Computed values

Task: estimate the r2SCAN+rVV10 result for NaBa3Ir4 (space group P63/mmc).
Answer: magnetic moment 0.00 μ_B/atom

Q: What does hybrid DFT (HSE06) give for zinc-blende BP?
A: The magnetic moment is 0.00 μ_B/atom.